1. Nb (niobium), neutral monovacancy, 32-atom supercell: DFT (PBE) (remark: doubtful) electronic density of states near the Fermi level (within about 0.4 eV) 1.276 states/eV per atom
2. LiBiO3 (lithium bismuthate) (R-3): DFT (r2SCAN) directionally averaged hole effective mass (harmonic mean) 2.845 m_e